Calculated properties

Compound & System & Theory & Remark & EA (vertical) [eV] & Vertical detachment energy (VDE) of the anion [eV] \\
\hline
gaseous MoO2I2 & name: diiododioxomolybdenum & PBE0-D3(BJ)//ωB97X-D3(BJ) & not checked against measurements; probably a little low, as the bonds to iodine come out too short & 2.32 & 3.11 \\